Calculated properties

We ran r²SCAN+rVV10 on Cs4InBr5 (space group I4) and found that its energy separation between the two highest valence bands is 1.32 eV.

We ran r²SCAN+rVV10 on C19H12ClN3O (space group P-1) and found that its energy separation between the two highest valence bands is 0.02 eV.